Calculated properties

We ran GW (G0W0 from LDA) on BeTe (F-43m) (at 2 GPa) and found that its calculated Eg^dir is 4.630 eV. As measured, BeTe (zinc blende, F-43m) at ambient pressure has a smallest direct gap of 4.1 eV (300 K, optical reflection).